First-principles data

crystal; space group; system; theory; result
GeSbTe3; R3m, rhombohedral; +4.5% biaxial strain in the (0001) plane, other dimensions held; r2SCAN+rVV10; "mean distance to the nearest neighbour 2.979 Å; shortest distance from Ge to its first shell of neighbours 2.858 Å; longest distance from Ge to its first shell of neighbours 3.206 Å"
Ti3AuIn2; P4/mmm, tetragonal; +1.5% biaxial strain in the (001) plane; r²SCAN; strain normal to the (001) plane -1.535 %
CaSiF6; R-3, rhombohedral; +2% uniaxial strain along [0001], other dimensions held; PBEsol; "onset of strong absorption (10 per μm) 8.800 eV; reflectance at 589 nm 2.687 %; refractive index at 589 nm 1.392; extinction coefficient at 589 nm 0.000; refractive index at 193 nm 1.479; extinction coefficient at 193 nm 0.000"
ordered OsAsTe0.5Se0.5; P-1, triclinic; -; revM11; computed band gap 6.4 eV
CaNi3Si2; P6/mmm; +2% biaxial strain in the (10-10) plane, other dimensions held; PBEsol; "density of states within about 0.2 eV of the Fermi level 0.644 states/eV per atom; energy relative to the unstrained cell 11.63 meV/atom; mean in-plane stress, positive in tension 6.637 GPa"
Mo2Co; I4/mcm, tetragonal; -0.75% uniaxial strain along [110]; HSE06; computed band gap 0.0 eV
Hg2Cd6S7Se; P3m1; -; HSE06; "onset of strong absorption (10 per μm) 3.102 eV; reflectance at 589 nm 19.65 %; refractive index at 589 nm 2.544; extinction coefficient at 589 nm 0.321; refractive index at 193 nm 2.302; extinction coefficient at 193 nm 1.193"
MnFe3In4; P4/mmm, tetragonal; -; PBEsol; "elastic constant C12 70.64 GPa; elastic constant C13 92.49 GPa; elastic constant C33 103.9 GPa; elastic constant C44 65.91 GPa; Poisson's ratio (Hill average) 0.338; longitudinal speed of sound in a polycrystal 4.147 km/s"